Calculated properties

Formula  Space group  System  Method  Remark  Result
C2* → 2 C* on the Si/Ti-terminated Ti5Si3(0001) surface  -  -  rev-vdW-DF2  not checked against measurements; the program warned about an electronic state; an adsorbed atom has sunk below the surface  ΔEr (each adsorbed species calculated separately) -3.64 eV
Sb_2 supported on non-terminated Ge(100) with a p(2×2) buckled-dimer structure  -  lowest form found, unreacted with the surface  r2SCAN+rVV10  this method missed its lab check; may include a change of the surface itself; the intact adatom is only metastable  cluster binding energy per atom vs. separated adatoms on the surface (positive = bound) 0.63 eV; binding energy of one atom to the rest of the adsorbed cluster, relative to an isolated adatom (positive if bound) 1.25 eV
pristine Ta-terminated θ-TaN (0001) surface  -  ordered monolayer of the carboxylic acid C19H38O2 (R-COOH → RCOO* + ½ H2, R = octadecyl)  BEEF-vdW on rev-vdW-DF2 geometries  not checked against measurements; the uncoated surface has a lower, rebuilt form; a small difference, which magnifies errors; at one density or more, a carboxylate has bent over, and binds through its carbon too  grafting energy per additional molecule between grafting densities of 4.48 and 5.38 nm⁻² (negative = favourable) -1.0 eV
W/o-HfO2/W stack in short circuit ((001)-oriented Pca2_1 film, (110)-oriented metal)  -  8 cation planes thick, bcc W strained to fit the film, abrupt single-domain model, polarization counted from cubic fluorite, with 1 O removed for each outermost cation at its top interface, at the bottom electrode  RPBE on r2SCAN+rVV10 geometries  the same calculation in r2SCAN+rVV10 missed its lab check; includes any change in the interface's bonding  switching-induced shift of the electron injection barrier (P away from minus toward the electrode) -0.69 eV
monoclinic ZrO2  P21/c  Ge on Zr's site next to interstitial F, charge 0, spin 1/2, about C1 symmetry, nucleus: Zr with 7 O at 2.08 to 2.36 Å and 1 F at 2.15 Å, 2.21 Å from the atom with the most spin  DD-PBE0 on HSE06 geometries  a lower, rearranged state exists  local spin population from Voronoi analysis -0.014 electrons
amorphous mixed oxide of indium, gallium and zinc in the atomic proportions 1:4:1  -  O atom (neighbours Ga at 1.87 Å (which has 4 O), Ga at 1.92 Å (4 O), Ga at 1.93 Å (3 O); 2.7 Å from the defect) at an O vacancy holding one H (charge 0; as H on metal; the missing O was bonded to 1 In and 2 Ga; nearest metals Ga at 1.7 Å, In at 2.2 Å, Ga at 2.9 Å, Ga at 3.2 Å and Ga at 3.6 Å)  r2SCAN  a learned potential made the glass; it may ionize in a larger cell; this form is never the stable one in HSE06  s-orbital spin population in the atom's PAW sphere 0.016 electrons; p spin population ρp inside the atom's PAW sphere 0.067 electrons
gas-phase dissociative electron attachment e⁻ + WOCl4(NCMe) → WCl4(NCMe)⁻ (rearranged) + O  -  NCMe: acetonitrile  B2GP-PLYP-D3(BJ)//ωB97X-D3(BJ)  not checked against measurements  thermochemical onset at 0 K 3.83 eV
AlN(0001) with 75% OH and 25% H2O on the top-layer Al sites  -  Cl atom (in ClH2Si; bonded to Si; accepting 2 H bonds from O) of reacted SiH2Cl2 (split into ClH2Si (on O) and Cl (with no bond to the surface)), coverage 1.00 per nm²  PBEsol ΔSCF on r2SCAN+rVV10 geometries  not checked against measurements; the slab has an unscreened polarization field; the surface is metastable, as it has a lower form; other products may be lower  Cl 2p3/2 core-level shift (CLS) from the line of Cl bound to Si in gas-phase SiH2Cl2 -2.11 eV
AlCl3 adsorbed on the Al/Ru-terminated RuAl(110) surface  -  -  optB88-vdW//rev-vdW-DF2  the same calculation in rev-vdW-DF2 missed its lab check  adsorption energy E_ads (negative = bound) -2.28 eV; formation energy (reference species: Al(s), HCl(g), H2(g)) -5.56 eV
amorphous InGaO_x (In/Ga = 1/1)  -  In atom (bonded to 4 O; to 5 O without the defect; 2.15 Å from the defect) at an O vacancy with one H 3.0 Å away (charge +1; as H on metal; the missing O was bonded to 2 In and 2 Ga; the metals nearest to the vacant site are In at 2.2 Å, Ga at 2.4 Å, Ga at 2.4 Å, In at 2.8 Å and Ga at 3.4 Å)  r2SCAN  not checked against measurements; a learned potential made the glass; without the cell's charged background, about 0.2 eV higher per unit of positive charge; with the core hole its sign may differ  initial-state indium 1s core-electron binding energy minus its mean value in the film without defects 0.54 eV; In 1s binding energy shift in the initial-state approximation, relative to the same atom without the defect -0.10 eV
Ta diffusion along the coincidence interface of Ru(0001) with Si-terminated 3C-SiC(111)  -  matched at 4:3 surface cells, rotated by 30°, SiC strained by 1.4% and 1.4%  RPBE  the same calculation in r2SCAN missed its lab check; an idealized interface  activation energy for migration of the Ta–vacancy pair on Ru sites along [2-1-10] 2.52 eV; activation energy for migration of the Ta–vacancy pair on Ru sites along [01-10] 2.52 eV
AlSc  Pm-3m  free-standing (110) slab, 3.1 nm thick,, 13 atomic layers, 300 K, current along [001], by projection on atomic spheres  r2SCAN  -  relative contribution of atomic layer 1 from the top (aluminum and scandium) to the ballistic conductance 9.6 %; relative contribution of atomic layer 2 from the top (aluminum and scandium) to the ballistic conductance 9.5 %; relative contribution of atomic layer 3 from the top (aluminum and scandium) to the ballistic conductance 7.3 %; relative contribution of atomic layer 4 from the top (aluminum and scandium) to the ballistic conductance 5.9 %; relative contribution of atomic layer 5 from the top (aluminum and scandium) to the ballistic conductance 7.0 %; relative contribution of atomic layer 6 from the top (aluminum and scandium) to the ballistic conductance 7.1 %
Rh(111) (clean surface)  -  ordered monolayer of the carboxylic acid C7H5F9O2 (R-COOH → RCOO* + ½ H2, R = 1H,1H,2H,2H-perfluorohexyl), 2.68 molecules per nm², 1 per cell  rev-vdW-DF2  this kind of calculation missed its lab check; such changes were mostly too negative  ΔWF upon coating -0.50 eV
clean, dimerized Si0.5Ge0.5(100) with p(2x2) dimer buckling  -  C atom (in CH3AlCl; bonded to 3 H and Al) of reacted AlMe2Cl (split into CH3AlCl (on Ge and Si) and CH3 (on Si)), coverage 0.82 per nm²  r2SCAN ΔSCF on r2SCAN+rVV10 geometries  not checked against measurements; one random arrangement of the alloy; other products may be lower  chemical shift of the carbon 1s binding energy relative to carbon bound to 3 H and Al in vapour-phase dimethylaluminium chloride -1.03 eV; initial-state contribution to the C 1s core-level shift relative to C bonded to 3 H and Al in gaseous AlMe2Cl 0.96 eV; final-state relaxation contribution to the C 1s BE shift with respect to the C atom bonded to 3 H and Al in the gas-phase dimethylaluminum chloride molecule -1.99 eV
clean (2 × 1) Si(001) surface  -  band of the Si-H stretch of SiH bonded to Ge and two Si (one mode per cell) at the reacting site after the step Ge2H6(g) → Ge2H5* + H* (at the two atoms of one dimer (bare Si and bare Ge)), 2.4 nm² cell  PBEsol  the product may have lower forms  band position (harmonic approximation) 2086 cm-1
OH-terminated amorphous SiO2 (4.1 OH nm⁻²)  -  band of the Si-O stretch of OH bonded to Si (3 modes per cell) at the reacting site before the step O-H* + Si(nPr)(OMe)3 → O-Si(nPr)(OMe)2* + MeOH, 1.5 nm² cell  rev-vdW-DF2  not checked against measurements; one small patch, and a learned potential made the glass; less sure, as it couples to atoms that were held  absolute IR intensity A per cell (E-field perpendicular to the surface) 98 km/mol
4H-SiC  -  interstitial Ag, 4H polytype, charge 0, spin 1/2, about Cs symmetry  r2SCAN on HSE06 geometries  this charge is never the stable one  total spin-up minus spin-down population of the Ag atoms 0.01 electrons; total spin-up minus spin-down population of the C atoms 0.40 electrons; total spin-up minus spin-down population of the Si atoms 0.58 electrons
SnF4(001)  -  reaction SnH3* + F* + SiH4(g) → SnH4* + SiH3F(g) at a top Sn atom (originally bonded to 6 F), 1.65 nm² cell  r2SCAN+rVV10  not checked against measurements; a state may be metastable  ΔE_uptake of the ligand 0.12 eV
AlGa7As8  F-43m  interstitial B, an ordered alloy, with the pure elements as reservoirs  rev-vdW-DF2 with HSE06 band edges  a lower state may be missing; not checked against measurements  ΔHf (EF = E_VBM + Eg/2) 3.86 eV; lowest-formation-energy charge state at midgap 1 e
aqueous conversion of [Fe(C3H2O4)2(H2O)2]²⁻ (octahedral, quintet, ligand bound by 4 carboxyl O) to [Fe(C3H2O4)2]²⁻ (tetrahedral, quintet, ligand bound by 4 carboxyl O)  -  balanced by liquid water; ligand, in any protonation state: malonate  r2SCAN-D4/SMD//B3LYP-D4 with no outer waters  not checked against measurements  ΔG° at 25 °C 11.8 kJ mol⁻¹
polar orthorhombic HfO2  Pca2_1  Sc-Sc pair (Sc_Hf–Sc_Hf), in its lowest form at each charge  r2SCAN  not checked against measurements  relaxation volume of the defect with charge 0 3.7 Å³; biaxial strain coefficient of the formation energy, (001) plane, tensile strain positive, charge state q = 0 5 meV/%; strain derivative of the defect formation energy under uniaxial tension along [100], charge state 0 53 meV/%
a-Ta2O5 between two TiN(001) contacts (5.2 extra O/nm²)  -  O atom (bonded to 1 H at 0.97 Å, 1 Ti at 2.06 Å and 1 Ta at 2.13 Å; bonded to the added H; 2.0 Å into the amorphous Ta2O5 from the electrode's outer plane) at interstitial H (2.4 Å into the amorphous Ta2O5 from the electrode's outer plane) in a stack  PBEsol ΔSCF on r2SCAN geometries  atoms' shifts narrowly missed their lab check; one small model of the interface; the oxide's binding energies are probably too high  O 1s core-electron binding energy (CEBE) from the Fermi level, with one-line calibration to experiment 531.57 eV
MgO  -  Na-B pair (Na_Mg–B_Mg), charge +1, spin 1/2, about C1 symmetry, nucleus: Mg with 6 O at 2.02 to 2.12 Å, 2.11 Å from the atom with the most spin  DD-PBE0 on HSE06 geometries  the sign means little, as η is near 1  ²⁵Mg NQCC 3.67 MHz
CH3OH* → CH3* + OH* on C6H6-precovered Mo(321) (1.2 C6H6/nm²)  -  1.67 nm² cell  RPBE//rev-vdW-DF2  the clean surface's cell may differ in width  transition-state energy relative to that on the clean surface, both referenced to the gas phase 0.12 eV
Mo3Si(110) surface reaction MoF5* → MoF4* + F* (Si-terminated slab, 8.9 at./nm² of preadsorbed Si)  -  1.35 nm² cell  r2SCAN+rVV10//rev-vdW-DF2  the same calculation in rev-vdW-DF2 missed its lab check on clean surfaces' barriers  transition-state energy relative to the adsorbed reactant 0.33 eV; apparent activation barrier, referenced to the gas-phase reactant -2.08 eV; transition-state energy relative to that on the clean surface, both referenced to the gas phase 0.81 eV
amorphous In2O3  -  In atom (with a share of the trapped electrons; neighbours O at 2.09, 2.21, 2.30 and 2.38 Å; nearest metal In at 3.06 Å; 1.84 Å from the defect) at an O vacancy with one H 2.8 Å away (charge -1; as H on metal; the missing O was bonded to 4 In; the metals nearest to the vacant site are In at 1.8 Å, In at 2.1 Å, In at 2.1 Å, In at 2.6 Å and In at 3.7 Å)  HSE06 on r2SCAN geometries  such values missed their lab check, which had only other elements; a learned potential made the glass; it may ionize in a larger cell; metals trap two of the electrons, and in HSE06 such forms are almost never as stable as charge +1  indium-115 quadrupolar coupling C_Q -253 MHz; quadrupole asymmetry parameter η 0.57
hexagonal La2O3  -  substitutional vanadium on the La site, net spin 2 μB at charge 0 and 3 μB at charge -1  r2SCAN  this method missed its lab check  (0/−1) acceptor level above the valence band 3.70 eV; (0/−1) acceptor level below the conduction band 0.53 eV
MoP  P-6m2  interstitial Fe  optB86b-vdW on r2SCAN geometries  -  μ(Fe) 0 μB
adsorbate-free Pt (111) facet  -  intact adsorbed HfCp(NMe2)3, coverage 0.94 per nm²  r2SCAN on r2SCAN+rVV10 geometries  -  surface work function in the presence of the adsorbate 3.36 eV
gas-phase dipolar dissociation e⁻ + Fe(CO)3(thf) → Fe(CO)3⁻ + THF⁺ + e⁻  -  thf: tetrahydrofuran  PBE0-D3(BJ)//ωB97X-D3(BJ)  not checked against measurements; a ground state's spin is unsure  thermochemical onset at 0 K 8.49 eV
the gas-phase ligand exchange SnCl2 + GeH4 → SnHCl + GeH3Cl  -  -  CCSD(T)//ωB97X-D3(BJ)  not checked against measurements; its basis overbinds saddles with such heavy atoms, so the barrier is probably too low  Δ‡H at 298 K (singlet PES, referenced to separated reactants) 97.2 kJ mol⁻¹
β-Si3N4(0001) functionalized with NH2 at 6.0/nm² and NH at 6.0/nm²  -  loss peak (mostly the antisymmetric N-H stretch of weakly hydrogen-bonded NH2 bonded to Si) in the infrared difference spectrum (after less before, reacting groups only, field normal to the surface, 20 cm-1 line width) of the step Ru(dmbd)(CO)3 → Ru(dmbd)(CO)2* + CO (dmbd = 2,3-dimethylbutadiene), 1.5 nm² cell  r2SCAN+rVV10  such values missed their lab check in r2SCAN+rVV10; the product may have lower forms  band position (harmonic approximation) 3600 cm-1